When ordered Sn$_{0.5}$Ge$_{0.5}$ (P6$_{3}$/mmc) is calculated with GGA-PBE (remark: doubtful: it includes the strain energy of another functional's geometry), the energy difference ΔE with respect to the I-4m2 phase is 27.73 meV per atom.
When ZrMoSiGe (Pmmm) is calculated with rev-vdW-DF2, the N(E) within ~0.2 eV of E$_{F}$ is 0.575 states/eV per atom and the Fermi-surface average of v$_{F}$ is 5.281 10⁵ m/s.
We ran MS2 on ordered AlP$_{0.5}$Sb$_{0.5}$ (P3m1) (-1.5% uniaxial strain along [11-20], other dimensions held) and found that its effective mass of electrons is 0.19 m0.
When WMo$_{3}$Se$_{2}$Te$_{6}$ (P3m1) (-1.5% uniaxial strain along [1-100]) is calculated with rev-vdW-DF2 (remark: doubtful), the effective mass of electrons is 0.51 m0.